LiBa4OsO4(BO3)2 in I-42m; r²SCAN; energy of formation: -2.60 eV per atom
HfPd6Ti in Fm-3m, #225; the RPA on formation and cohesion (on r2SCAN's orbitals) (remark: from hcp Ti); formation energy by the RPA: -0.81 eV per atom
CsFeSe2 in C2/m, #12, (001) facet; r2SCAN+rVV10; surface energy: 0.22 J/m²
LaNNi2O5 in P-1, #2; r2SCAN+U; density: 5.18 g/cm³; energy above competing phases: 156 meV/atom
AlBrF4 in P21/c, #14; r²SCAN; shear modulus: 33 GPa; Young's modulus: 77 GPa
FeRu3 in Pm-3m, #221; r²SCAN; largest atomic moment: 2.77 μB; magnetisation: 0.00 T; size of the spin polarisation at Fermi level: 0.00 %; lead of parallel spins over the best other order: -8 meV per magnetic atom
Bi6NaZn in R-3, #148; r²SCAN; net moment: 0.00 μB per atom
Ga4Li11Rh in P-43m, #215; r²SCAN; shear modulus: 19.1 GPa; Young's modulus: 48 GPa